Task: estimate the rev-vdW-DF2 result for substitutional P at the Se site in a freestanding 2H-WSe2 monolayer under a tensile biaxial strain of 2% (remark: not checked against measurements).
Answer: formation energy when neutral (from black P and solid Se) 1.34 eV